formula  case  theory  remark  reaction energy per HF taken up by the bare film (negative if exothermic) [eV]
unsupported 6-cation-layer (010) slab cleaved from ferroelectric o-Hf0.5Zr0.5O2 (Pca21)  polar axis c, Hf and Zr in alternate planes, with 2 HF taken up on each face per 27 Å² cell  PBEsol on r²SCAN+rVV10 geometries  not checked against measurements; the bare film is only metastable  -2.208